First-principles data

crystal; case; method; result
gallium nitride (GaN); Ga-site Mn paired with N-site S (Mn_Ga–S_N), charge 0, spin 5/2, about Cs symmetry, nucleus: S with 3 Ga at 2.23 to 2.25 Å and 1 Mn at 2.33 Å, part of the defect, 2.33 Å from the atom with the most spin; hybrid DFT (HSE06); "³³S nuclear quadrupole coupling constant 7.87 MHz; quadrupole asymmetry parameter 0.05; Voronoi atomic spin population ρ 0.071 electrons; spin-up minus spin-down s occupation in the atom's PAW sphere 0.005 electrons; p contribution to the site's PAW-sphere spin magnetisation 0.015 electrons; atomic d spin population ρ_d (PAW sphere) 0.010 electrons"
zinc oxide (ZnO); O-site S paired with a missing Zn atom (S_O–V_Zn), charge +1, spin 1/2, about C1 symmetry, nucleus: S with 1 O at 1.63 Å and 2 Zn at 2.42 to 2.69 Å, part of the defect and with the most spin; DD-PBE0 on HSE06 geometries; "³³S nuclear quadrupole coupling constant 45.1 MHz; Voronoi atomic spin population ρ 0.463 electrons"